Simulation summary

Sn6SeS5 (C2/m) was studied in r2SCAN+rVV10, where its L* equals 80, its CIELAB red-green coordinate a* equals 0.00, its b* value equals -3 and its CIELAB chroma C* equals 3.
Sr3PdSn3Bi2 (P-62m) was studied in r2SCAN+rVV10, where its electric field gradient Vzz at Bi equals -74.6 ×10²¹ V/m², its (Vxx − Vyy)/Vzz at the Bi site equals 0.00, its magnitude of the Bi quadrupole coupling constant equals 761 MHz and its highest ν_NQR(Bi) equals 127 MHz.
Ba2Ag4ZnGa3 (P-4m2) was studied in DFT-r2SCAN, where its minimum Ag–Ga interatomic distance equals 2.67 Å, its minimum Ag–Zn interatomic distance equals 2.70 Å and its minimum Ba–Zn interatomic distance equals 3.49 Å.
Zn2Ga3 (P-3m1) was studied in DFT-r2SCAN, where its σ_abs/V for a small spherical nanoparticle in water at λ = 400–700 nm equals 5.4 μm²/μm³ and its σ_abs/V for a small spherical nanoparticle in water at λ = 700–1350 nm equals 1.3 μm²/μm³.
Within r2SCAN+rVV10, Rb2USe2Br2 (I4/mmm) is found to have a minimum U–Se interatomic distance of 2.75 Å, a minimum U–Br interatomic distance of 2.90 Å and a minimum Rb–Br interatomic distance of 3.39 Å.
Ti2TaV2B6 (Cmmm) was studied in DFT-r2SCAN, where its ρλ figure of merit along the worst transport axis equals 26.7 ×10⁻¹⁶ Ω m².
Within DFT-r2SCAN, DyIr2Si2 (P4/nmm) is found to have a C11 of 282 GPa, a C12 of 157 GPa, a C13 of 148 GPa, a C33 of 299 GPa, a C44 of 72.6 GPa and a C66 of 74.2 GPa.
Ca3AuAl3Ge2 (P-62m) was studied in DFT-r2SCAN (remark: metallic, and in good metals electrons carry most of the heat), where its B/G ratio equals 1.21, its speed of longitudinal sound waves equals 5.48 km/s, its shear-wave speed cs equals 3.44 km/s, its average sound velocity equals 3.78 km/s, its θD equals 411 K and its κL,min equals 0.91 W/m·K.